Ca2InTaO6 in I4/m by MACE-MPA-0 (machine-learned potential) => lowest q = 0 optical phonon frequency ν_opt (minus sign if imaginary) -162.8 cm⁻¹
potassium scandium zirconium oxide (KScZr2O6) in Amm2 by r²SCAN+D3(BJ) => hole eff. mass (directional harmonic avg.) 1.804 m_0
AuCu3-type MgPd3 by r²SCAN+rVV10 => mean density of states in a window of roughly ±0.2 eV centred on EF 0.895 states/eV per atom, mean Fermi velocity ⟨vF⟩ 3.322 10⁵ m/s
SnSi5C2Ge4 in Pm by GGA-PBEsol => volume per atom 17.6 Å³ per atom
platinum iridium silicide (Pt3IrSi4) in Pm, +3% equibiaxial strain in (001) by MACE-MPA-0 (machine-learned potential) => volume per atom 15.5 Å³ per atom
cobalt palladium silicide (CoPdSi4) in I41/amd by GGA-PBE => calculated energy band gap 0.00 eV
intermetallic MnCoNi6 in P4/mmm, shear strain of +1.5% between the [100] and [001] directions by MEAM (force field) => strain energy 0.858 meV per atom, shearing stress (τ) 1.647 GPa
tantalum niobium selenide (TaNbSe5) in Pm by GGA-PBE => ρ 4.681 g/cc, mean nearest-neighbour distance 2.458 Å, lattice parameter a 7.291 Å, b-axis lattice constant 4.116 Å, c 7.990 Å, β angle of the conventional unit cell 98.34 °